DFT results

SrAsH [R3m], +1.5% equibiaxial strain in (0001)
functional: WC
median energy of the optical transitions: 3.704 eV

Hf3ZrSe8 [R-3m]
functional: LDA
median energy of the optical transitions: 2.332 eV

Cu2ZnSiSe4 [Pmn21]
functional: PBEsol
median energy of the optical transitions: 4.244 eV

LiBi2NbO6 [R3], R3 atomic arrangement with 40% mixed pairs
functional: r2SCAN
remark: doubtful: a label or description may not fit the structure that was computed
median energy of the optical transitions: 6.191 eV
energy relative to the R3 order with 71% unlike pairs: 74.53 meV/atom

Zn3Cd5Se4Te4 [Cm]
functional: PBEsol
median energy of the optical transitions: 4.196 eV

2H-tungsten ditelluride, uniaxially strained by -0.75% along [11-20]
functional: HLE17
median energy of the optical transitions: 3.224 eV

GeH4 (germane) [C2/c]
functional: r2SCAN+rVV10
median energy of the optical transitions: 5.482 eV
energy relative to the P212121 structure: 160.0 meV/atom

Sr4Al2Ge2AsP [Pm]
functional: PBEsol
median energy of the optical transitions: 2.159 eV

ZrPt2S4Se2 [P3m1]
functional: rev-vdW-DF2
median energy of the optical transitions: 2.157 eV

Ag2AsOF5 [Imm2]
functional: r2SCAN
median energy of the optical transitions: 10.63 eV

CuGa4AlTe8 [P-42m], -1.5% uniaxial strain along [001]
functional: r2SCAN
median energy of the optical transitions: 3.869 eV
energy relative to the unstrained cell: 0.913 meV/atom
uniaxial stress, positive in tension: -0.620 GPa

MgAl2SnO6 [P-3m1], pressurized to 6 GPa
functional: SCAN+rVV10
median energy of the optical transitions: 10.61 eV